Crystal  Space group  System  Functional  Remark  Result
Ag₂CuIn₄ (001)  C2/m  5.4 Å thick layer  r2SCAN  -  DOS near E_F (about ±0.2 eV) 0.519 states/eV per atom
BaZn2Bi2  I4/mmm  -  r2SCAN  -  DOS near E_F (about ±0.2 eV) 0.252 states/eV per atom
YNi₂Al₂  I4/mmm  -  LDA  -  DOS near E_F (about ±0.2 eV) 0.668 states/eV per atom
Au₂Cu₈Si (100)  C2/m  19.0 Å thick layer  r2SCAN  doubtful  DOS near E_F (about ±0.2 eV) 0.291 states/eV per atom
SrAu2Ga2Sn  -  (11-20) film, about 9 Å thick  PBEsol  -  DOS near E_F (about ±0.2 eV) 0.434 states/eV per atom
MgRhCuSn  F-43m  (110) surface, 4.4 Å film  r²SCAN+SOC  doubtful  DOS near E_F (about ±0.2 eV) 0.554 states/eV per atom
Zr₄NbN₄ (100)  I4/m  14.1 Å thick layer  PBEsol  -  DOS near E_F (about ±0.2 eV) 0.422 states/eV per atom
SrAu₄ZnIn (100)  I4̄m2  7.1 Å thick layer  r2SCAN  doubtful  DOS near E_F (about ±0.2 eV) 0.285 states/eV per atom
Mo₂GaC (112̄0)  R3m  7.5 Å thick layer  r2SCAN  -  DOS near E_F (about ±0.2 eV) 0.648 states/eV per atom
BaAgCuSb₂  -  (100) surface slab, ca. 7 Å thick, in the ordered crystal's own setting, outermost Cu sites occupied by Li  HSE06  -  DOS near E_F (about ±0.2 eV) 0.337 states/eV per atom
RuNi₄  I4/m  -  PBEsol  -  DOS near E_F (about ±0.2 eV) 1.512 states/eV per atom; G_VRH 117.2 GPa; aggregate Young's modulus Y (VRH) 305.2 GPa; elastic stiffness constant C11 378.1 GPa; elastic stiffness constant C12 184.0 GPa; elastic stiffness constant C13 212.9 GPa
rock-salt CeO (001)  -  12.3 Å thick layer  HSE06  -  DOS near E_F (about ±0.2 eV) 0.579 states/eV per atom
BaAuSn (100)  Imm2  9.9 Å thick layer  PBEsol  -  DOS near E_F (about ±0.2 eV) 0.455 states/eV per atom
V₄In₂CN  P3̄m1  -  r2SCAN  -  DOS near E_F (about ±0.2 eV) 0.692 states/eV per atom; G_VRH 96.91 GPa; aggregate Young's modulus Y (VRH) 243.1 GPa; elastic stiffness constant C11 281.4 GPa; elastic stiffness constant C12 84.52 GPa; elastic stiffness constant C13 116.6 GPa
CaY₄Pt₅ (101)  P4/mmm  13.5 Å thick layer  SOGGA  -  DOS near E_F (about ±0.2 eV) 0.578 states/eV per atom
Ta₂CrS₆  C2/m  two-dimensional structure, 1L  r2SCAN  -  DOS near E_F (about ±0.2 eV) 0.270 states/eV per atom; spin polarisation near the Fermi level -47.50 %; largest on-site spin moment 2.657 μ_B
IrRh2Pt  P4/mmm  -  HSEsol+SOC  -  DOS near E_F (about ±0.2 eV) 0.834 states/eV per atom; average electron speed at the Fermi level 5.356 10⁵ m/s
HfRhAs (101̄0)  P6̄2m  22.9 Å thick layer  r2SCAN  -  DOS near E_F (about ±0.2 eV) 0.414 states/eV per atom
RhNi3  P63/mmc  (0001) surface, 6.1 Å film  v2-sregTM  -  DOS near E_F (about ±0.2 eV) 1.336 states/eV per atom; spin polarisation near the Fermi level -64.76 %; largest on-site spin moment 0.909 μ_B
Zr₂In  C2/m  -  SOGGA  -  DOS near E_F (about ±0.2 eV) 0.681 states/eV per atom
MgScPt  P6̄2m  -  N12  -  DOS near E_F (about ±0.2 eV) 0.822 states/eV per atom
BaNi₂Si (100)  Pmmn  8.0 Å thick layer  r2SCAN  doubtful  DOS near E_F (about ±0.2 eV) 0.567 states/eV per atom
Cs₂TlMnCl₆ (110)  Fm3̄m  14.9 Å thick layer  PBEsol  -  DOS near E_F (about ±0.2 eV) 0.193 states/eV per atom; spin polarisation near the Fermi level 100 %; largest on-site spin moment 3.962 μ_B
LaGa₆ (101)  P4/nbm  4.7 Å thick layer  PBEsol  doubtful  DOS near E_F (about ±0.2 eV) 0.616 states/eV per atom
CaIr2Zn4  I4/mmm  (101) surface, 12.3 Å film  HSEsol  -  DOS near E_F (about ±0.2 eV) 0.390 states/eV per atom
NbRuNiAl (110)  F4̄3m  4.3 Å thick layer  HSE06  -  DOS near E_F (about ±0.2 eV) 0.582 states/eV per atom
Rh3PtAl4  P4/mmm  (110) surface, 10.4 Å film  PBEsol  -  DOS near E_F (about ±0.2 eV) 0.393 states/eV per atom
Sc₄Pd₂NiZn (112̄0)  R3̄m  9.2 Å thick layer  optPBE-vdW  -  DOS near E_F (about ±0.2 eV) 0.925 states/eV per atom
LaAlSi₂ (112̄0)  P3̄m1  10.4 Å thick layer  r²SCAN+SOC  -  DOS near E_F (about ±0.2 eV) 0.320 states/eV per atom
Zr₂TiSnTe₈  P2/m  two-dimensional structure, 2 monolayers  HSE06+D3(BJ)  -  DOS near E_F (about ±0.2 eV) 0.206 states/eV per atom
La₃Pt₂NiIn₃  P6̄2m  -  HSE06  -  DOS near E_F (about ±0.2 eV) 0.665 states/eV per atom
BaAu₃Si (112̄0)  R3m  6.8 Å thick layer  PBEsol  doubtful: the cells may differ in a second way, such as a distortion that only some of them made, so their differences needn't come from the stated change  DOS near E_F (about ±0.2 eV) 0.669 states/eV per atom